Compound; Space group; Method; Result
SrY2S4; Pnma, No. 62; r2SCAN meta-GGA; formation energy -2.46 eV/atom
trirutile Cr2WO6; -; r2SCAN+U, with HSE06's ε∞; "highest vibration at Γ, with the longitudinal shift 861 cm⁻¹; largest principal refractive index 2.47"
HfZr7; Immm; r2SCAN meta-GGA; "shear modulus 47 GPa; Young's modulus 120 GPa"
LiNb2O5; P1, No. 1; HSE06 hybrid DFT; formation energy -2.60 eV/atom